compound	space group	observed	theory	energy of formation [eV per atom]
NaAl2TaN4	P-3m1	-	r2SCAN+rVV10	-1.30
ThTe4	P4/nbm	-	r2SCANh	-0.92
β-B2O3	Cmc21	B2O3 (phase not stated): formation enthalpy -1263.6 kJ/mol, or -2.6193 eV/atom (298 K)	HSEsol	-2.57
LiRe2Al5	P4/mmm	-	DFT (r2SCAN)	-0.18
FeBe2	P3m1	-	DFT (r2SCAN)	-0.16
W3TeSe5	Cm	-	r2SCAN+rVV10	-0.51
InGaAl2Te6	P1	-	hybrid DFT (HSE06)	-0.50
BaLa2Ni6B6C3	I4/mmm	-	DFT (r2SCAN)	-0.34
cubic perovskite thallium magnesium trifluoride	-	-	DFT (r2SCAN)	-3.07
BaMg2Si2	I4/mmm	-	DFT (r2SCAN)	-0.40
SrCeGd11Cu3O24	P-1	-	hybrid DFT (HSE06)	-2.88
CsTa3Ni4Sb2	P4/nmm	-	r2SCAN+rVV10	-0.18
RbSc3O5	Pnma	-	DFT (r2SCAN)	-3.47
Co8Se3S13	P1	-	DFT (r2SCAN)	-0.42
calcium iridate	P21/c	-	DFT (r2SCAN)	-1.85
Ra5Hg3Sb	Cmmm	-	r2SCAN+D4	-0.62